| crystal | system | method | remark | result |
|---|---|---|---|---|
| FeB-type BTi | - | PBEsol + Boltzmann transport | the same calculation in r2SCAN missed its lab check | phonon-limited resistivity at 295 K (along a) 23.1 μΩ cm; phonon-limited resistivity at 295 K (along b) 9.24 μΩ cm; phonon-limited resistivity at 295 K (along c) 20.4 μΩ cm; phonon-limited resistivity at 295 K (averaged over directions) 15.0 μΩ cm |
| Al(CH3)I2(ads) on Cu(111) | - | r2SCAN+rVV10//rev-vdW-DF2 | the same calculation in rev-vdW-DF2 missed its lab check | adsorption energy (negative if bound) -2.75 eV; formation energy (against Al(s), CH4(g), HI(g) and H2(g)) -4.08 eV |
| rhombohedral AlLaO3 | F–H complex (F_O–H_i), lowest-energy configuration for each charge state | HSE06 | rough, as the host's stress is far from linear; not checked against measurements | relaxation volume (charge 0) 9.0 Å³; slope of the formation energy with tensile biaxial strain in the (001) plane (charge 0) -206 meV/%; slope of the formation energy with tensile strain under uniaxial stress along [100] (charge 0, minimum over orientations) -249 meV/%; slope of the formation energy with tensile strain under uniaxial stress along [100] (charge 0, maximum over orientations) 74 meV/% |
| interstitial H near the interface of SiO2 on Si0.75Ge0.25(001) strained to Si | 2.0 Å into the amorphous SiO2 from interface 2, bonded to 1 O at charge +1, bonded to 1 H at charge -1 | HSE06 | one site in one model; the defect moves or rebonds away from this site | net spin moment (charge state 0) 1 μB; length of the H atom's shortest bond, to H (charge state 0) 0.742 Å; intrinsic atomic orbital (IAO) charge of the H atom (charge state 0) 0.03 e; largest Hirshfeld spin of one atom, on Si (charge state 0) 0.53 μB |
| fluorine-terminated m-HfO2(-111) with a F surface density of 18.3 nm⁻² | reaction Hf(Me2amd)* + 3 F* → Hf vacancy + HfF3(Me2amd)(g) (Me2amd = N,N'-dimethylacetamidinate) at a top Hf atom (originally bonded to already come out onto the surface, 6.3 Å from its site, and has 6 F), after surface restructuring, in a cell of 1.31 nm² | RPBE//r2SCAN+rVV10 | not checked against measurements; the surface has many rebuilt forms, and lower ones may exist; the surface is metastable, as it has a lower form | desorption energy of the etch product 0.07 eV |
| amorphous indium gallium zinc oxide with an atomic ratio of In:Ga:Zn = 4:2:3 | O atom (bonded to 1 In and 2 Ga; 3.05 Å from the defect) at an O vacancy (charge 0; the missing O was bonded to 2 In and 2 Zn; nearest metals In at 1.7 Å, In at 2.2 Å, Zn at 2.2 Å, Zn at 2.6 Å and In at 3.4 Å) | HSE06 on r2SCAN geometries | such values missed their lab check; a learned potential made the glass | quadrupole coupling C_Q of ¹⁷O 5.78 MHz |
| H2O2 adsorbed on TiN(111), with a full layer of NH in the places of the next N | coverage 1.08 per nm², reacted: split into O (on Ti) and OH2 (unbound), 1 O-O and 1 O-H bonds opened and 1 O-H bond formed | rev-vdW-DF2 | not checked against measurements; an idealized termination; other products may be lower | reactive adsorption energy from the gas (negative if exothermic) -3.72 eV |
| reaction Al(iPr-amd)(CH3)* → Al(iPr-amd)* + CH3* on Al/Co-terminated CoAl(110) | iPr-amd: N,N'-diisopropylacetamidinate | harmonic transition-state theory on optB88-vdW//rev-vdW-DF2 | the same calculation in rev-vdW-DF2 missed its lab check on barriers; no saddle, as the path falls straight to the products | log10 of the forward rate constant in s⁻¹ (200 °C) 10.6; log10 of the forward rate constant in s⁻¹ (300 °C) 10.9; log10 of the forward rate constant in s⁻¹ (400 °C) 11.2; log10 of the backward rate constant in s⁻¹ (300 °C, per site at unit coverages) 6.8 |
| gas-phase reaction cyclo[C(CH2CH3)(SiI3)CHCHCHCH] → cyclo[C(CH2CH3)(SiI2)CHCHCHCH] + I | - | RPBE//PBE0-D3(BJ) | not checked against measurements | reaction enthalpy at 298 K 228.4 kJ/mol |
| loss of one H atom from adsorbed CH3CHCH to the Ir(111) surface, leaving CH3CCH* and H* | - | harmonic transition-state theory on RPBE//rev-vdW-DF2 | - | log10 of the forward rate constant in s⁻¹ (200 °C) 10.4; log10 of the forward rate constant in s⁻¹ (300 °C) 10.8; log10 of the forward rate constant in s⁻¹ (400 °C) 11.2; log10 of the backward rate constant in s⁻¹ (300 °C, per site at unit coverages) 5.8 |
| the gas-phase reaction ZrCpCl3 → ZrCl3 + Cp | - | CCSD(T)//PBE0-D3(BJ) | not checked against measurements | reaction enthalpy at 298 K 421.2 kJ/mol |
| pair of neutral Tc and Hg atoms in vacuum | lowest electronic state identified | scalar-relativistic r2SCAN | - | energy of the next electron configuration found above the lowest (0.9 Å apart) 0.28 eV; energy of the next electron configuration found above the lowest (1 Å apart) 0.50 eV; energy of the next electron configuration found above the lowest (1.1 Å apart) 0.73 eV; energy of the next electron configuration found above the lowest (1.2 Å apart) 0.84 eV; energy of the next electron configuration found above the lowest (1.3 Å apart) 0.70 eV; energy of the next electron configuration found above the lowest (1.4 Å apart) 0.48 eV |
| the gas-phase ion-pair formation e⁻ + ZrCl2Br → ZrCl2⁺ + Br⁻ + e⁻ | - | ωB97M-V//ωB97X-D3(BJ) | not checked against measurements | thermochemical threshold energy at 0 K 8.49 eV |
| MoCl4* → MoCl3* + Cl* on the Si-terminated (10-11) surface of hexagonal MoSi2 | - | harmonic transition-state theory on optB88-vdW//rev-vdW-DF2 | the same calculation in rev-vdW-DF2 missed its lab check on barriers; the surface itself rearranges; the barrier may be too low, as DFT didn't follow the whole path | log10 of the forward rate constant in s⁻¹ (200 °C) 12.3; log10 of the forward rate constant in s⁻¹ (300 °C) 12.3; log10 of the forward rate constant in s⁻¹ (400 °C) 12.3; log10 of the backward rate constant in s⁻¹ (300 °C, per site at unit coverages) 3.1; log10 of the reaction probability per collision from the gas (300 °C) 0.0 |
| α-cristobalite SiO2(101) slab terminated by 4.9 single Si–OH groups per nm² of surface | etch step (*O)2SiF2 + MeOH(g) → (*O)SiF2(OCH3) + *OH (MeOH breaking the Si-O back bond; once the site has reacted with 1 HF), simulation box with 1.63 nm² in-plane area | transition-state theory on rev-vdW-DF2//r2SCAN+rVV10 | r2SCAN+rVV10 missed its lab check on barriers; a higher saddle may lie on the way | log10 of the rate of crossing the barrier in s⁻¹ (from the gas at 1 Torr, per free site, 250 °C) -3.1; log10 of the rate of crossing the barrier in s⁻¹ (from the gas at 1 Torr, per free site, 600 °C) -1.4; log10 of the rate constant of crossing the barrier in s⁻¹ (from the adsorbed state, 25 °C) -7.0; log10 of the rate constant of crossing the barrier in s⁻¹ (from the adsorbed state, 250 °C) 0.9; log10 of the rate constant of crossing the barrier in s⁻¹ (from the adsorbed state, 600 °C) 5.1 |
| a-InGaO (In:Ga = 3:1) | In atom (bonded to 6 O; to 5 O without the defect; 2.67 Å from the defect) at interstitial H (charge +1; as a hydroxyl; nearest metals In at 2.6 Å, In at 2.7 Å, In at 2.8 Å, In at 2.9 Å and In at 3.0 Å) | LAK on r2SCAN geometries | such values missed their lab check, which had only other elements; a learned potential made the glass; includes a lasting rearrangement of the glass | quadrupole coupling C_Q of ¹¹⁵In -182 MHz |
| Bi-doped tetragonal (P42/nmc) ZrO2 with Bi on 18.8% of cation sites and compensating vacancies on 4.69% of O sites | unstressed, disorder represented by a single Zr26Bi6O61 quasirandom cell | PBEsol | not checked against measurements; the tetragonal cell is distorted, and is tetragonal only on average | shortest edge of the pseudocubic cell 5.155 Å; middle edge of the pseudocubic cell 5.162 Å; longest edge of the pseudocubic cell 5.215 Å |
| pair of neutral Ne and Ge atoms in vacuum | lowest electronic state identified | scalar-relativistic r2SCAN | - | highest occupied orbital energy (0.15 Å apart) -3.12 eV; highest occupied orbital energy (0.2 Å apart) -3.52 eV; highest occupied orbital energy (0.25 Å apart) -2.67 eV; highest occupied orbital energy (0.3 Å apart) -3.08 eV; highest occupied orbital energy (0.35 Å apart) -3.49 eV; highest occupied orbital energy (0.4 Å apart) -4.29 eV |
| product adduct of Mo(NH2)F5 and SiF(NH2)3 resulting from the gas-phase reaction between MoF6 and Si(NH2)4 | singlet; second reactant: a molecular model of an amino group; surface modeled: silicon nitride | PW6B95-D3(BJ)//ωB97X-D3(BJ) | not checked against measurements | enthalpy at 298 K relative to the separated reactants -114.5 kJ/mol |
| butanal adsorbed on Co(0001), with a full layer of H in fcc hollows | coverage 1.19 per nm², reacted: C4H9O (with H from the surface, on Co) | vdW-DF2 | not checked against measurements; other products may be lower | reactive adsorption energy from the gas (negative if exothermic) -0.75 eV |
| gas-phase dissociative ionization e⁻ + InMe3(NCMe) → InMe3⁺ + MeCN + 2 e⁻ | NCMe: acetonitrile | ωB97M-V//ωB97X-D3(BJ) | not checked against measurements | thermochemical threshold energy at 0 K 8.52 eV |
| amorphous Al2O3 on amorphous SiO2 | mean line of the regular O atoms inside the amorphous SiO2 in a stack | r2SCAN ΔSCF on HSE06 geometries | one small model of the interface; includes this model's interface dipole | core-level O 1s binding-energy shift (relative to the mean line inside the amorphous Al2O3) 0.68 eV |
| HCl on substrate-free monolayer h-BN | molecular adsorption, coverage 0.74 nm⁻² | CCSD(T)-corrected RPA+rSE//r2SCAN+rVV10 | not checked against measurements | adsorption energy (negative if bound) -0.15 eV |
| Ce-doped polar orthorhombic Hf0.5Zr0.5O2 (Pca2₁) with Ce on 25% of cation sites | no applied stress, one quasirandom Hf12Zr12Ce8O64 supercell, single-domain homogeneous reversal, Pbcm-mediated, O crossing from one side of the cation planes to the other | r2SCAN | the same calculation in r2SCAN+rVV10 missed its lab check; real films switch at far lower fields | intrinsic coercive field from the path's steepest slope (forward) 13.7 MV/cm; intrinsic coercive field from the path's steepest slope (backward) 14.0 MV/cm |